{"formula": "Ia-3 In2O3 containing 1.9×10²¹ Ti atoms/cm³ in place of 6.25% of the In atoms", "case": "r2SCAN cell dimensions of the dopant-free crystal, periodic neutral dopants on 6-coordinate sites with O ligands, local point group 2, spin-orbit effects excluded", "xc": "r2SCAN", "remark": "the same calculation in HSE06 missed its lab check; another form is close in energy, and other methods may prefer it; the mass is rough, as the band is strongly mixed", "optical effective mass of the electrons [m_e]": 0.618, "unscreened plasma energy [eV]": 2.06}
{"formula": "hexagonal ZnO (P63mc) with Sb substituting for 6.25% of the Zn atoms (2.6×10²¹ cm⁻³)", "case": "periodic array of neutral dopants, at the undoped r2SCAN lattice, site symmetry 1, no spin-orbit coupling", "xc": "r2SCAN", "remark": "the same calculation in HSE06 missed its lab check; another form is close in energy, and other methods may prefer it; the mass is rough, as the band is strongly mixed", "optical effective mass of the electrons [m_e]": 0.738, "unscreened plasma energy [eV]": 2.22}
{"formula": "Te-substituted Si (Fd-3m, dopant site fraction 3.12%, dopant density 1.5×10²¹ cm⁻³)", "case": "periodic dopants in charge state q = 0, undoped lattice parameters from r2SCAN, w/o SOC", "xc": "r2SCAN", "remark": "the same calculation in HSE06 missed its lab check; the mass is rough, as the band is strongly mixed", "optical effective mass of the electrons [m_e]": 0.382, "unscreened plasma energy [eV]": 3.34}
{"formula": "hexagonal SiC (4H, P6₃mc) containing 7.6×10²⁰ As atoms/cm³ in place of 1.56% of the C atoms", "case": "uncharged dopants in a regular array, each on a hexagonal site next to 4 silicon atoms, r2SCAN lattice as before doping, 3m symmetry at the dopant, SOC ignored", "xc": "r2SCAN", "remark": "the same calculation in HSE06 missed its lab check; another form is close in energy, and other methods may prefer it", "optical effective mass of the electrons [m_e]": 0.421, "unscreened plasma energy [eV]": 1.57}
{"formula": "crystalline GaAs (F-43m) containing 6.25 S_As impurities per hundred As sites (1.4×10²¹ cm⁻³)", "case": "periodic dopants in charge state q = 0, undoped lattice parameters from r2SCAN, w/o SOC", "xc": "HSE06 on r²SCAN geometries", "remark": "this method missed its lab check; the sampled k-points may miss some valleys", "optical effective mass of the electrons [m_e]": 0.246, "unscreened plasma energy [eV]": 2.78}
{"formula": "GaAs (F-43m) with Se on 6.25% of the As sites (1.4×10²¹ cm⁻³)", "case": "periodic array of neutral dopants, at the undoped r2SCAN lattice, no spin-orbit coupling", "xc": "HSE06 on r²SCAN geometries", "remark": "this method missed its lab check; the sampled k-points may miss some valleys", "optical effective mass of the electrons [m_e]": 0.239, "unscreened plasma energy [eV]": 2.81}
{"formula": "GaN (P63mc) with Sn on 6.25% of the Ga sites (2.7×10²¹ cm⁻³)", "case": "periodic array of neutral dopants, at the undoped r2SCAN lattice, no spin-orbit coupling", "xc": "LAK on r²SCAN geometries", "remark": "the same calculation in HSE06 missed its lab check", "optical effective mass of the electrons [m_e]": 0.716, "unscreened plasma energy [eV]": 2.30}
{"formula": "ZnO (P63mc) with Ge on 2.08% of the Zn sites (8.8×10²⁰ cm⁻³)", "case": "periodic array of neutral dopants, at the undoped r2SCAN lattice, no spin-orbit coupling", "xc": "TASK on r²SCAN geometries", "remark": "the same calculation in HSE06 missed its lab check", "optical effective mass of the electrons [m_e]": 0.507, "unscreened plasma energy [eV]": 2.19}
{"formula": "In2O3 (Ia-3) with Sb on 3.12% of the In sites (9.5×10²⁰ cm⁻³)", "case": "periodic array of neutral dopants, site beside 6 O, at the undoped r2SCAN lattice, site symmetry -3, no spin-orbit coupling", "xc": "LAK on r²SCAN geometries", "remark": "the same calculation in HSE06 missed its lab check; another form is close in energy, and other methods may prefer it", "optical effective mass of the electrons [m_e]": 0.465, "unscreened plasma energy [eV]": 2.38}
{"formula": "InP (F-43m) with Si on 3.12% of the In sites (6.1×10²⁰ cm⁻³)", "case": "periodic array of neutral dopants, at the undoped r2SCAN+rVV10 lattice, no spin-orbit coupling", "xc": "TASK on r²SCAN geometries", "remark": "the same calculation in HSE06 missed its lab check; the band is ill-defined at some k-points; the sampled k-points may miss some valleys", "optical effective mass of the electrons [m_e]": 0.311, "unscreened plasma energy [eV]": 1.65}
{"formula": "InGaZnO4 (R3m) containing 3.1×10²¹ cm⁻³ of Lu_Zn defects (25% of Zn sites)", "case": "crystal with separate Ga and Zn layers, neutral dopants in a periodic supercell, undoped r2SCAN lattice parameters, without SOC", "xc": "HSE06 on r²SCAN geometries", "remark": "this method missed its lab check", "optical effective mass of the electrons [m_e]": 0.611, "unscreened plasma energy [eV]": 2.63}
{"formula": "Bi-doped Si (Fd-3m, 7.7×10²⁰ cm⁻³, 1.56 at.% substitutional Bi)", "case": "periodic dopants in charge state q = 0, undoped lattice parameters from r2SCAN, w/o SOC", "xc": "TASK on r²SCAN geometries", "remark": "the same calculation in HSE06 missed its lab check; the mass is rough, as the band is strongly mixed", "optical effective mass of the electrons [m_e]": 0.355, "unscreened plasma energy [eV]": 1.73}
{"formula": "Ta-substituted SnO2 (P42/mnm, Sn-site dopant fraction x = 6.25%, N_Ta = 1.7×10²¹ cm⁻³)", "case": "periodic dopants in charge state q = 0, undoped lattice parameters from r2SCAN, w/o SOC", "xc": "r2SCAN", "remark": "the same calculation in HSE06 missed its lab check; the mass is rough, as the band is strongly mixed", "optical effective mass of the electrons [m_e]": 0.643, "unscreened plasma energy [eV]": 1.92}
{"formula": "hexagonal ZnO (P63mc) with Br substituting for 6.25% of the O atoms (2.6×10²¹ cm⁻³)", "case": "periodic dopants in charge state q = 0, undoped lattice parameters from r2SCAN, w/o SOC", "xc": "HSE06 on r²SCAN geometries", "remark": "this method missed its lab check", "optical effective mass of the electrons [m_e]": 0.536, "unscreened plasma energy [eV]": 2.61}
{"formula": "InGaZnO4 (R3m) containing 3.1×10²¹ cm⁻³ of Ge_Ga defects (25% of Ga sites)", "case": "crystal with separate Ga and Zn layers, neutral dopants in a periodic supercell, undoped r2SCAN lattice parameters, without SOC", "xc": "r2SCAN", "remark": "the same calculation in HSE06 missed its lab check", "optical effective mass of the electrons [m_e]": 0.656, "unscreened plasma energy [eV]": 2.54}
{"formula": "Re-doped 2H-MoSe2 (P63/mmc) with 3.12% of Mo sites substituted (5.0×10²⁰ cm⁻³)", "case": "layered bulk, neutral dopants in a periodic supercell, undoped r2SCAN+rVV10 lattice parameters, without SOC", "xc": "r²SCAN on r²SCAN+rVV10 geometries", "remark": "the same calculation in HSE06 missed its lab check; the mass is rough, as the band is strongly mixed; the sampled k-points may miss some valleys", "optical effective mass of the electrons [m_e]": 0.704, "unscreened plasma energy [eV]": 0.994}